Simulation summary

r2SCAN+SOC gives the (110) facet of V₂Ir₃Al (P4/mmm, no. 123) (3.9 Å film) a surface energy of 2.8 J/m^2. optPBE-vdW gives the (101̄0) facet of La₃Au₂Ag₃ (P6̄2m, no. 189) (6.4 Å film) (remark: doubtful: it includes the strain energy of another functional's geometry) a surface energy of 1.1 J/m^2. MACE-MPA-0+D3(BJ) (machine-learned potential) predicts that a neutral cesium vacancy (VCs) in CsPbI₃ (Cmcm, no. 63) (30-atom cell, from the pure elements) has a defect formation enthalpy ΔH_f of 3.5 eV. DFT (PBEsol) predicts that the (001) facet of Sc₆MnGa₅ (Immm, no. 71) (13.9 Å film) has an E_vac − E_F of 4.0 eV. r2SCAN meta-GGA predicts that a (001) thin film of ScTi₃ (about 9 Å thick ({0001} on the underlying hexagonal axes), with La for the outermost Sc) has a mean density of states in a window of roughly ±0.2 eV centred on E_F of 1.064 states/eV per atom. r2SCAN meta-GGA predicts that the (010) facet of Hg₂Zn₃Se₃Te₂ (Cm, no. 8) (6.3 Å film) has a calculated lowest direct band-gap energy E_dir of 1.598 eV. r2SCAN meta-GGA predicts that a neutral magnesium vacancy (VMg) in MgLaSn (P6₃/mmc, no. 194) (36-atom cell) has an average outward breathing displacement of the defect's nearest neighbours of 0.012 angstrom and a maximum host-atom displacement of 0.139 angstrom. r2SCAN meta-GGA gives a neutral P vacancy (site 1 of 6) in Ga2B5P6Sb (R3m) (42-atom cell) (remark: doubtful: a label or description may not fit the structure that was computed) an average outward breathing displacement of the defect's nearest neighbours of -0.541 angstrom. DFT (PBEsol) gives a neutral calcium vacancy (VCa) in RbCaCl₃ (R3c, no. 161) (40-atom cell, from the pure elements) a defect formation enthalpy ΔH_f of 9.8 eV. DFT (PBEsol) gives a germanium-for-bismuth substitution (GeBi) (6-fold site) in SrBi₂TiO₆ (R3, no. 146) (1 in 6) (remark: doubtful) a calculated maximum bandgap in the neighbourhood of the Fermi energy of 1.138 eV. PBEsol+DMFT predicts that a (001) film of Cr2TeO6 (about 9 Å thick) has a largest local d moment surviving at long times in the paramagnet of 2.933 Bohr magnetons and a largest instantaneous d-shell magnetic moment of 3.079 Bohr magnetons. DFT (PBEsol) gives neutral arsenic on the titanium site (AsTi) in a sheet of Ti₂SiAsTe₂ (24-atom cell, from the pure elements) a defect formation enthalpy ΔH_f of 3.5 eV. HSE06 hybrid DFT gives a neutral Fe vacancy in FeCoGa (I4mm) (27-atom cell, from the pure elements) (remark: doubtful: it includes the strain energy of another functional's geometry) a defect formation enthalpy ΔH_f of 0.4 eV. DFT (PBEsol) gives Y₂CuGa (P4/mmm, no. 123) a mean density of states in a window of roughly ±0.4 eV centred on E_F of 0.722 states/eV per atom. DFT-LDA gives a fluorine-for-oxygen substitution (FO) (next to 3 Al and 1 Mg) in Mg₂GaAl₃O₈ (R3m, no. 160) (1 in 32) (remark: doubtful: it includes the strain energy of another functional's geometry) a substitution energy of 1.5 eV. PET-OMAD-S (machine-learned potential) predicts that Sr₃SeTe₂ (P3̄m1, no. 164) has an atomic volume of 34 Å³/atom. TM gives neutral gold on the yttrium site (AuY) in Y₃AuAl₃Si₂ (P31m, no. 157) (54-atom cell, from the pure elements) (remark: doubtful: it includes the strain energy of another functional's geometry) a defect formation enthalpy ΔH_f of 2.4 eV. optB86b-vdW gives a neutral nitrogen interstitial defect (Nᵢ) in BaTa₅O₈ (P4/m, no. 83) (28-atom cell) a mean density of states in a window of roughly ±0.4 eV centred on E_F of 0.239 states/eV per atom. DFT (PBEsol) gives Zr substituting for Nb (site 2 of 2) in Ta2Nb3CN4 (P-6m2) (1 in 12) a mean density of states in a window of roughly ±0.4 eV centred on E_F of 0.361 states/eV per atom. DFT-LDA gives the (10-10) surface of YAuIn (P-62m) (13.2 Å film) an E_vac − E_F of 3.3 eV. r2SCANh gives a bismuth-for-antimony substitution (BiSb) in NaHgPbSb (F4̄3m, no. 216) (1 in 8) a calculated maximum bandgap in the neighbourhood of the Fermi energy of 0.299 eV and a calculated energy separation between the highest filled and lowest empty states of 0.299 eV. r2SCAN meta-GGA gives Ba substituting for K in RbK2I3 (Immm) (1 in 10) a length of lattice vector a of 5.081 angstrom, a lattice parameter b of 7.210 angstrom, a unit cell dimension c of 15.28 angstrom, a mean distance between the dopant and its 6 nearest neighbours of 3.523 angstrom and a change in average atomic volume of 0.002 %. DFT (PBEsol) predicts that the (101̄0) facet of FePt₂ (P6̄2m, no. 189) (19.1 Å film) has a mean density of states in a window of roughly ±0.2 eV centred on E_F of 0.822 states/eV per atom, a spin polarization near the Fermi level of -41.83 % and a highest spin magnetic moment among all atomic sites of 3.189 Bohr magnetons. HISS predicts that the (001) facet of BaPdSn (P2₁3, no. 198) (14.2 Å film) (remark: doubtful: it includes the strain energy of another functional's geometry) has a surface energy of 0.8 J/m^2. HSE06 hybrid DFT predicts that the (100) facet of La₄Cu₂O (I4/mmm, no. 139) (7.4 Å film) has a calculated VBM–CBM gap of 0.0 eV. TM predicts that a platinum-for-gold substitution (PtAu) (next to 6 Au and 6 Cu) in Au₇Cu₂ (P3̄1m, no. 162) (1 in 21) (remark: doubtful) has a mean density of states in a window of roughly ±0.4 eV centred on E_F of 0.260 states/eV per atom. r2SCAN meta-GGA predicts that the (100) facet of CuSnSbSe₃ (P2₁/m, no. 11) (8.1 Å film) (remark: doubtful: it includes the strain energy of another functional's geometry) has a surface energy of 0.2 J/m^2. r2SCAN meta-GGA gives Ca₁₂GaAu₁₅ (R3̄, no. 148) a mean density of states in a window of roughly ±0.4 eV centred on E_F of 0.431 states/eV per atom. DFT (PBEsol) predicts that a neutral oxygen interstitial defect (Oᵢ) in La₂Au₃AgSi₄ (P4̄m2, no. 115) (30-atom cell, from the pure elements) has a defect formation enthalpy ΔH_f of -2.3 eV. PET-OMAD-S (machine-learned potential) predicts that a tungsten-for-niobium substitution (WNb) in YNb₂Al₄ (I4/mmm, no. 139) (1 in 8) has a substitution energy of 0.5 eV. DFT (PBEsol) gives the (112̄0) facet of CoPt₂Ni (R3̄m, no. 166) (8.0 Å film) an E_vac − E_F of 5.0 eV. HSE06 hybrid DFT predicts that a neutral fluorine interstitial defect (Fᵢ) in Cd₄SSe₂Te (R3m, no. 160) (48-atom cell) has a calculated maximum bandgap in the neighbourhood of the Fermi energy of 0.978 eV and a calculated energy separation between the highest filled and lowest empty states of 0.000 eV.